formula	case	functional	remark	result
Ge(111), with one H on each top Ge atom	etch step (*Ge)2GeH2 → the surface without it + GeH2(g) (GeH2 leaving; once the site has reacted with 1 H2), 1.25 nm² cell	r2SCAN+rVV10	includes the relief of any strain from the step before	Δμ per cell along the outward normal (final minus initial surface, any gaseous product removed) -0.02 e Å
otherwise clean Si(001)-2×1	reaction SnCl3* → SnCl2* + Cl* (decomposition of an adsorbed fragment; the group's Cl moves to a surface Si atom that is three or more bonds from its site, and its Sn atom bonds to a surface Si atom that is three or more bonds from its site) at neighbouring atoms of two dimers in one row (Si-SnCl3 and Si-Cl), 2.36 nm² cell	r2SCAN+rVV10	a state with two lone dangling bonds may have a lower, spin-polarized form; the surface rearranged as it relaxed	change in the supercell's outward dipole moment upon forming the adsorbed products from the surface before the step -0.06 e Å